Computed values

crystal, symmetry, system, theory, remark, result
diffusion of the pair of substitutional C and a vacancy on Si sites in bulk C11b WSi2, -, -, r2SCAN, not checked against measurements, migration energy (Em) 1.73 eV
hexagonal ZrB2 (zirconium boride), P6/mmm, Si hopping between interstitial positions, RPBE on r2SCAN geometries, not checked against measurements; a lower path may be missing, migration energy in the (001) plane 4.19 eV
cubic NiSi2 (nickel disilicide), Fm-3m, "vacancy-mediated Ir diffusion, starting from Ir_Si + V_Si, lowest-energy pair with Ir moved to the Ni site", optB86b-vdW on r2SCAN geometries, not checked against measurements; an upper bound; activation energies built on it missed their lab check, "3D migration barrier 1.33 eV; maximum saddle-point energy of the dopant-moving jumps, with the lowest dopant–vacancy pair as zero 0.63 eV"
hexagonal NbN (niobium(III) nitride), P-6m2, "vacancy-mediated Os diffusion, replacing nitrogen, with a nitrogen-site vacancy as its partner", r2SCAN, not checked against measurements; activation energies built on it missed their lab check, "migration energy in the (001) plane 3.48 eV; Em (3D), upper bound 4.61 eV; maximum saddle-point energy of the dopant-moving jumps, with the lowest dopant–vacancy pair as zero 2.38 eV"
cubic Ir-Al compound IrAl, Pm-3m, "vacancy-mediated Zn diffusion, replacing aluminum, with an aluminum-site vacancy as its partner", RPBE on r2SCAN geometries, not checked against measurements; an upper bound; activation energies built on it missed their lab check, "3D migration barrier 2.14 eV; maximum saddle-point energy of the dopant-moving jumps, with the lowest dopant–vacancy pair as zero 1.77 eV"
rock-salt tantalum(IV) carbide, -, "diffusion of C-site B via C vacancies, path: the lowest for long-range travel", PBEsol, not checked against measurements, barrier height for migration 4.09 eV
orthorhombic TiSi (titanium monosilicide), Pnma, "Rh hopping between interstitial positions, b < c < a", optB86b-vdW on r2SCAN geometries, not checked against measurements, "activation energy for migration in the [010] direction 1.36 eV; 3D migration barrier 1.51 eV; transition-state solution energy of Rh, highest saddle, vs. elemental bulk Rh 3.97 eV"
cubic Os-Al compound OsAl, Pm-3m, "vacancy-mediated Re diffusion, replacing aluminum, with an aluminum-site vacancy as its partner", RPBE on r2SCAN geometries, not checked against measurements; activation energies built on it missed their lab check, "3D migration barrier 5.02 eV; maximum saddle-point energy of the dopant-moving jumps, with the lowest dopant–vacancy pair as zero 5.02 eV"
diffusion of the pair of substitutional Si and a vacancy on Al sites along the coincidence interface of Al-terminated θ-CuAl2(001) with O-terminated α-quartz SiO2(0001), -, "3:5 lattice match, 15° rotation, strains of 3.5% and -0.4% in SiO2", PBEsol, the same calculation in r2SCAN missed its lab check; an idealized interface; a path might leave an antisite behind; may depend on the cell's width, "energy barrier to migration along [010] 1.85 eV; energy barrier to migration along [-100] 1.85 eV; excess migration barrier over bulk for the easiest direction 1.07 eV; migration barrier in the easiest direction minus the bulk's, plus the segregation energy -0.45 eV"
cubic Au (gold), Fm-3m, "vacancy-mediated Li diffusion, replacing gold, with a gold-site vacancy as its partner", optB86b-vdW on r2SCAN geometries, not checked against measurements, "3D migration barrier 0.60 eV; maximum saddle-point energy of the dopant-moving jumps, with the lowest dopant–vacancy pair as zero 0.39 eV; binding energy of the solute–vacancy pair (positive values mean binding) -0.01 eV"
tetragonal Ti2CN, I41/amd, "vacancy-mediated Zn diffusion, ordered compound, not a random alloy, X_Ti–V_Ti pair (X = migrating atom)", RPBE on r2SCAN geometries, not checked against measurements; activation energies built on it missed their lab check, "3D migration barrier 3.59 eV; maximum saddle-point energy of the dopant-moving jumps, with the lowest dopant–vacancy pair as zero 0.93 eV"
cubic Ru-Ti compound RuTi, Pm-3m, "vacancy-mediated La diffusion, starting from La_Ru + V_Ru, lowest-energy pair with La moved to the Ti site", optB86b-vdW on r2SCAN geometries, not checked against measurements; a structure wasn't relaxed in its final electronic state; an upper bound; activation energies built on it missed their lab check, "3D migration barrier 4.42 eV; maximum saddle-point energy of the dopant-moving jumps, with the lowest dopant–vacancy pair as zero 2.54 eV"
hexagonal Ti3SiC2 (titanium carbosilicide), P63/mmc, Ag hopping between interstitial positions, PBEsol on r2SCAN geometries, not checked against measurements, "migration energy in the (001) plane 0.06 eV; transition-state solution energy of Ag, highest saddle, vs. elemental bulk Ag 2.22 eV"
diffusion of the interstitial H along the coincidence interface of Si-terminated NiSi2(111) with Si-terminated 3C-SiC(111), -, "9:13 lattice match, 13.9° rotation, strains of 2.9% and 2.9% in SiC", r2SCAN, this method missed its lab check; an idealized interface; some host atoms leave their sites in the lowest form, "energy barrier to migration along [-101] 1.07 eV; energy barrier to migration along [1-21] 1.07 eV; excess migration barrier over bulk for the easiest direction 0.79 eV; migration barrier in the easiest direction minus the bulk's, plus the segregation energy -0.56 eV"
diffusion of the interstitial B in bulk C11b MoSi2, -, -, PBEsol, not checked against measurements, migration energy (Em) 1.95 eV
3C-gallium monophosphide, -, "diffusion of P-site As via P vacancies, path: the lowest for long-range travel, charge +1", PBEsol, not checked against measurements, "barrier height for migration 2.52 eV; migration volume (positive if pressure raises the barrier) 4.7 Å³; strain derivative of the migration barrier for biaxial strain in the (001) plane (tensile positive), minimum over orientations -144 meV/%; biaxial strain sensitivity of the activation energy for migration, (001) plane, tension positive, signed maximum over orientations 195 meV/%; minimum strain derivative of the migration barrier over orientations, uniaxial stress along [110] (tensile strain positive) -101 meV/%; max. dE_m/dε over orientations (uniaxial stress ∥ [110], tensile ε > 0) 119 meV/%"
diffusion of the pair of substitutional S and a vacancy on Ni sites along the coincidence interface of NiAl(110) with Ru(0001), -, "8:15 coincidence cell, rotation angle 30°, Ru strained by -0.2% and -2.2%", RPBE, the same calculation in r2SCAN missed its lab check; an idealized interface; a path might leave an antisite behind; may depend on the cell's width; a lower path may exist, "energy barrier to migration along [1-10] 2.64 eV; excess migration barrier over bulk for the easiest direction 0.17 eV; migration barrier in the easiest direction minus the bulk's, plus the segregation energy -1.93 eV"
tetragonal TiAl3 (titanium trialuminide), I4/mmm, "vacancy-mediated Re diffusion, starting from Re_Al + V_Al, lowest-energy pair with Re moved to the Ti site", PBEsol on r2SCAN geometries, not checked against measurements; activation energies built on it missed their lab check, "migration energy in the (001) plane 1.50 eV; Em (3D), upper bound 2.06 eV; maximum saddle-point energy of the dopant-moving jumps, with the lowest dopant–vacancy pair as zero 1.50 eV"
diffusion of the interstitial O along the Σ5 (210)[001] symmetric tilt grain boundary in CsCl-type RuAl, -, -, r2SCAN, not checked against measurements, "energy barrier to migration along [001] 0.35 eV; energy barrier to migration along [1-20] 1.78 eV; excess migration barrier over bulk for the easiest direction -1.24 eV; migration barrier in the easiest direction minus the bulk's, plus the segregation energy -1.97 eV"
cubic HfC (hafnium(IV) carbide), Fm-3m, "vacancy-mediated Cd diffusion, replacing hafnium, with a hafnium-site vacancy as its partner", RPBE on r2SCAN geometries, not checked against measurements; a lower resting form isn't counted; a lower path may be missing; activation energies built on it missed their lab check, "3D migration barrier 3.96 eV; maximum saddle-point energy of the dopant-moving jumps, with the lowest dopant–vacancy pair as zero 3.31 eV"
fluorite calcium difluoride, -, "B hopping between interstitial positions, path: the lowest for long-range travel, charge -1", r2SCAN, not checked against measurements, barrier height for migration 1.08 eV
NbSi2, P6222, "In migration by the vacancy mechanism, on Si's site, paired with a vacancy of Si", r2SCAN, not checked against measurements; activation energies built on it missed their lab check, "activation energy for migration in the [001] direction 0.95 eV; Em (3D), upper bound 1.00 eV; maximum saddle-point energy of the dopant-moving jumps, with the lowest dopant–vacancy pair as zero 0.57 eV"
Ta4N5, I4/m, Sn migration by the interstitial mechanism, optB86b-vdW on r2SCAN geometries, not checked against measurements, "activation energy for migration in the [001] direction 4.77 eV; Em (3D), upper bound 5.33 eV; transition-state solution energy of Sn, highest saddle, vs. elemental bulk Sn 10.11 eV"
alpha-quartz GeO2, P3121, "Sn migration by the interstitial mechanism, path: the lowest for long-range travel along one line, charge +2", HSE06, not checked against measurements, "barrier height for migration 0.22 eV; migration volume (positive if pressure raises the barrier) -0.7 Å³; rate of change of the diffusion barrier with equibiaxial tensile strain in the (001) plane 0 meV/%; minimum strain derivative of the migration barrier over orientations, uniaxial stress along [100] (tensile strain positive) -66 meV/%; max. dE_m/dε over orientations (uniaxial stress ∥ [100], tensile ε > 0) 33 meV/%"